Simulation summary

Compound & Space group & Functional & Remark & Result \\
\hline
tetragonal CaPb$_3$Cu$_4$As$_4$F$_4$ & I4mm, #107 & PET-MAD-S 1.6 (machine-learned potential) & - & Hill shear modulus 19.27 GPa; VRH-averaged elastic modulus E 52.59 GPa; highest zone-center phonon frequency of the computed cell 351.7 1/cm; mixing energy relative to CaCuAsF and PbCuAsF in the P4/nmm structure -2.083 meV atom⁻¹; Poisson's ratio (Hill) 0.365; polycrystalline longitudinal sound velocity 3.466 km/s \\
orthorhombic BaPtTe & Cmcm, #63 & DFT-r2SCAN & - & Hill shear modulus 27.65 GPa; VRH-averaged elastic modulus E 72.28 GPa; Poisson's ratio (Hill) 0.307; polycrystalline longitudinal sound velocity 3.376 km/s; isotropic aggregate V$_S$ 1.781 km/s; Θ$_D$ (elastic) 192.5 K \\
Zr4CN3 & P-3m1 & PET-OMat-S (machine-learned potential) & - & Hill shear modulus 140.2 GPa; VRH-averaged elastic modulus E 348.7 GPa; elastic modulus C$_{11}$ 431.8 GPa; elastic modulus C$_{12}$ 134.5 GPa; elastic modulus C$_{13}$ 105.1 GPa; elastic modulus C$_{33}$ 490.9 GPa \\
monoclinic Mn$_2$Fe$_3$ & C2/m, #12 & MEAM (force field) & - & Hill shear modulus 72.49 GPa; VRH-averaged elastic modulus E 188.4 GPa; Poisson's ratio (Hill) 0.300; polycrystalline longitudinal sound velocity 5.730 km/s; isotropic aggregate V$_S$ 3.065 km/s; Θ$_D$ (elastic) 445.9 K \\
PtCs$_2$Cl$_2$Br$_2$ & Pmm2 & DFT-PBEsol & - & Hill shear modulus 6.18 GPa; VRH-averaged elastic modulus E 15.47 GPa; Poisson's ratio (Hill) 0.253; polycrystalline longitudinal sound velocity 2.081 km/s; isotropic aggregate V$_S$ 1.197 km/s; Θ$_D$ (elastic) 117.7 K \\
orthorhombic Pd$_3$Cu$_2$Au$_3$ & Amm2, #38 & EAM (force field) & - & Hill shear modulus 39.33 GPa; VRH-averaged elastic modulus E 109.2 GPa; highest zone-center phonon frequency of the computed cell 189.8 1/cm; mixing energy relative to Pd$_3$Cu$_5$ and Pd$_3$Au$_5$ in the Cmmm structure -48.92 meV atom⁻¹; Poisson's ratio (Hill) 0.389; polycrystalline longitudinal sound velocity 3.870 km/s \\
monoclinic CsRbAg$_6$Te$_4$ & C2/m, #12 & DFT-HSE06 & - & Hill shear modulus 5.09 GPa; VRH-averaged elastic modulus E 12.80 GPa; Poisson's ratio (Hill) 0.258; polycrystalline longitudinal sound velocity 1.807 km/s; isotropic aggregate V$_S$ 1.032 km/s; Θ$_D$ (elastic) 99.95 K \\
monoclinic WMo$_2$Al$_8$ & C2/m, #12 & MACE-MPA-0 (machine-learned potential) & - & Hill shear modulus 89.91 GPa; VRH-averaged elastic modulus E 225.4 GPa; Poisson's ratio (Hill) 0.254; polycrystalline longitudinal sound velocity 6.699 km/s; isotropic aggregate V$_S$ 3.849 km/s; Θ$_D$ (elastic) 519.4 K \\
orthorhombic Nb$_3$V$_3$Fe$_2$ & Fmmm, #69 & MACE-MPA-0 (machine-learned potential) & - & Hill shear modulus 70.31 GPa; VRH-averaged elastic modulus E 191.2 GPa; highest zone-center phonon frequency of the computed cell 291.8 1/cm; mixing energy relative to Nb$_3$Fe and V$_3$Fe in the P4/mmm structure 55.74 meV atom⁻¹; Poisson's ratio (Hill) 0.360; polycrystalline longitudinal sound velocity 6.476 km/s \\
monoclinic Ga$_2$GeO$_5$ & C2/c, #15 & MACE-MPA-0 (machine-learned potential) & - & Hill shear modulus 58.27 GPa; VRH-averaged elastic modulus E 154.2 GPa; Poisson's ratio (Hill) 0.323; polycrystalline longitudinal sound velocity 6.480 km/s; isotropic aggregate V$_S$ 3.316 km/s; Θ$_D$ (elastic) 490.8 K \\
tetragonal Pt$_6$CuNi$_3$Al$_6$ & I4mm, #107 & EAM (force field) & doubtful: it relaxed to a cell whose proportions differ from the given one's by over 8% & Hill shear modulus 53.50 GPa; VRH-averaged elastic modulus E 144.5 GPa; highest zone-center phonon frequency of the computed cell 346.9 1/cm; mixing energy relative to Pt$_3$Cu$_2$Al$_3$ and Pt$_3$Ni$_2$Al$_3$ in the P4mm structure 2.424 meV atom⁻¹; Poisson's ratio (Hill) 0.351; polycrystalline longitudinal sound velocity 4.511 km/s \\
tetragonal RhPt$_2$Zn$_4$ & I4/mmm, #139 & PET-OMAD-S (machine-learned potential) & doubtful: it relaxed to a cell whose proportions differ from the given one's by over 8% & Hill shear modulus 62.31 GPa; VRH-averaged elastic modulus E 164.8 GPa; elastic modulus C$_{11}$ 206.4 GPa; elastic modulus C$_{12}$ 126.3 GPa; elastic modulus C$_{13}$ 135.4 GPa; elastic modulus C$_{33}$ 184.8 GPa \\
cubic AgAu$_3$Sn$_4$Sb$_4$ & P$\bar{4}$3m, #215 & MACE-MPA-0 (machine-learned potential) & - & Hill shear modulus 3.52 GPa; VRH-averaged elastic modulus E 10.35 GPa; highest zone-center phonon frequency of the computed cell 117.3 1/cm; mixing energy relative to AgSnSb and AuSnSb in the F$\bar{4}$3m structure 1.849 meV atom⁻¹; Poisson's ratio (Hill) 0.472; polycrystalline longitudinal sound velocity 2.776 km/s \\
triclinic Cd$_2$SiGeP$_3$As & P1, #1 & DFT-HSE06 & - & Hill shear modulus 39.57 GPa; VRH-averaged elastic modulus E 100.9 GPa; mixing energy relative to Cd$_2$Si$_2$P$_3$As and Cd$_2$Ge$_2$P$_3$As in the C2 structure 0.014 meV atom⁻¹; Poisson's ratio (Hill) 0.275; polycrystalline longitudinal sound velocity 5.289 km/s; isotropic aggregate V$_S$ 2.948 km/s \\
tetragonal LaVNiP$_2$ & I$\bar{4}$m2, #119 & PET-OMat-S (machine-learned potential) & - & Hill shear modulus 44.05 GPa; VRH-averaged elastic modulus E 115.0 GPa; elastic modulus C$_{11}$ 159.1 GPa; elastic modulus C$_{12}$ 79.34 GPa; elastic modulus C$_{13}$ 75.18 GPa; elastic modulus C$_{33}$ 118.9 GPa \\
Sc2VAsO8 & I-4m2 & DFT-PBEsol & - & Hill shear modulus 59.74 GPa; VRH-averaged elastic modulus E 159.2 GPa; highest zone-center phonon frequency of the computed cell 919.2 1/cm; mixing energy relative to ScVO$_4$ and ScAsO$_4$ in the I41/amd structure 1.267 meV atom⁻¹; Poisson's ratio (Hill) 0.333; polycrystalline longitudinal sound velocity 7.629 km/s \\
tetragonal RbKCaH$_4$ & I4mm, #107 & PET-OMAD-S (machine-learned potential) & - & Hill shear modulus 15.09 GPa; VRH-averaged elastic modulus E 35.88 GPa; elastic modulus C$_{11}$ 44.86 GPa; elastic modulus C$_{12}$ 5.04 GPa; elastic modulus C$_{13}$ 8.47 GPa; elastic modulus C$_{33}$ 39.15 GPa \\
RbK3Na2As2 & P3m1 & DFT-PBEsol & - & Hill shear modulus 10.19 GPa; VRH-averaged elastic modulus E 25.30 GPa; elastic modulus C$_{11}$ 33.56 GPa; elastic modulus C$_{12}$ 11.19 GPa; elastic modulus C$_{13}$ 8.53 GPa \\
InAlGaP2As & C2 & DFT-HSE06 & - & Hill shear modulus 43.48 GPa; VRH-averaged elastic modulus E 109.8 GPa; mixing energy relative to InAl$_2$P$_2$As and InGa$_2$P$_2$As in the Imm2 structure 1.499 meV atom⁻¹; Poisson's ratio (Hill) 0.263; Vickers hardness H$_V$ from an empirical formula 6.565 GPa; polycrystalline longitudinal sound velocity 5.666 km/s \\
hexagonal Yb$_5$Si$_3$ & P6$_3$/mcm, #193 & PET-OMat-S (machine-learned potential) & - & Hill shear modulus 58.57 GPa; VRH-averaged elastic modulus E 141.0 GPa; elastic modulus C$_{11}$ 179.2 GPa; elastic modulus C$_{12}$ 45.92 GPa; elastic modulus C$_{13}$ 33.38 GPa; elastic modulus C$_{33}$ 138.9 GPa \\
tetragonal WMo$_6$ & I4/mmm, #139 & PET-MAD-S 1.6 (machine-learned potential) & - & Hill shear modulus 102.6 GPa; VRH-averaged elastic modulus E 259.9 GPa; elastic modulus C$_{11}$ 324.8 GPa; elastic modulus C$_{12}$ 116.3 GPa; elastic modulus C$_{13}$ 115.9 GPa; elastic modulus C$_{33}$ 324.6 GPa \\
hexagonal CoCu$_2$ & P$\bar{6}$m2, #187 & EAM (force field) & - & Hill shear modulus 54.95 GPa; VRH-averaged elastic modulus E 145.6 GPa; elastic modulus C$_{11}$ 229.2 GPa; elastic modulus C$_{12}$ 120.2 GPa; elastic modulus C$_{13}$ 72.56 GPa; elastic modulus C$_{33}$ 260.9 GPa \\
monoclinic Sr$_3$In$_4$Al$_2$ & C2/m, #12 & MACE-MPA-0 (machine-learned potential) & - & Hill shear modulus 21.47 GPa; VRH-averaged elastic modulus E 53.62 GPa; Poisson's ratio (Hill) 0.249; polycrystalline longitudinal sound velocity 3.632 km/s; isotropic aggregate V$_S$ 2.100 km/s; Θ$_D$ (elastic) 224.8 K \\
orthorhombic Zr$_3$CoGe$_2$ & Pnma, #62 & PET-OMat-S (machine-learned potential) & - & Hill shear modulus 41.97 GPa; VRH-averaged elastic modulus E 113.3 GPa; Poisson's ratio (Hill) 0.350; polycrystalline longitudinal sound velocity 5.038 km/s; isotropic aggregate V$_S$ 2.421 km/s; Θ$_D$ (elastic) 306.6 K \\